First-principles data

Sc2TiO3 (space group P-3m1), in the Sc2TiN3 lattice / r2SCAN meta-GGA / density of states within about 0.2 eV of the Fermi energy: 0.474 states/eV per atom
In3TiSn2N2 (space group P3m1) / HSE06 hybrid DFT / formation enthalpy: -0.07 eV/atom
GaAl3As2P2 (space group Pm) / LAK / formation enthalpy: -0.63 eV/atom
AgPS (space group Pnma) / PET-OMat-S (machine-learned potential) / polycrystalline shear modulus in the Voigt-Reuss-Hill approximation: 18.49 GPa / modulus of elasticity (Hill average): 49.64 GPa / Poisson's ratio from the Hill-averaged bulk and shear moduli: 0.342 / aggregate compressional wave velocity VP: 4.163 km/s / vt (polycrystal): 2.039 km/s / θD from the mean sound velocity: 246.1 K
zinc-blende SiSn / r2SCAN meta-GGA / energy difference ΔE with respect to the P3m1 phase: 0.87 meV per atom
Pb2H6Zn (space group P21/c) / rVV10 / me*: 0.34 m0
Be2Ge2P3Sb (space group C2) / DFT (PBEsol) (remark: without LO-TO splitting) / ω_max(Γ): 601 cm⁻¹
CoNiCu3 (space group Imm2) / r2SCAN meta-GGA / formation enthalpy: 0.06 eV/atom
TiWAl6 (space group C2/m) / WC (remark: doubtful: it includes the strain energy of another functional's geometry) / formation enthalpy: -0.29 eV/atom
CdAlPS (space group R3m) / DFT (PBEsol) / me*: 0.17 m0
Y2Au2ZnHg2 (space group P-1), P-1 ordering, 25% unlike pairs / PET-MAD-S 1.6 (machine-learned potential) (remark: doubtful: a label or description may not fit the structure that was computed) / energy relative to the Cm ordering: 11.19 meV per atom
Pt2Si3 (space group P63/mmc), under biaxial strain of +1% in the (10-10) plane / LAK / density of states within about 0.2 eV of the Fermi energy: 0.249 states/eV per atom